Computed values

amorphous Ti0.6Zr0.4O2 on 3C-SiC | r2SCAN with hybrid band edges (remark: a learned potential made the glass; this method failed its lab check) | conduction band offset (Ti0.6Zr0.4O2 relative to 3C-SiC): 1.123 eV | valence band offset (hole barrier): 1.625 eV
P63/m Ba4Ta2O9(10-10) on F-43m ZnTe(110) | r2SCAN+rVV10 with HSE06 band edges | VBM of Ba4Ta2O9 relative to ZnTe: -1.52 eV | CBM of Ba4Ta2O9 relative to ZnTe: 2.05 eV
F-43m AlAs(110) on F-43m InP(110) | DFT-HSE06 (remark: this method missed its lab check) | CBM of AlAs relative to InP: 0.41 eV
InTaO4(010) with a Re(0001) overlayer | r2SCAN+rVV10 with HSE06 band edges | electron injection barrier: 1.61 eV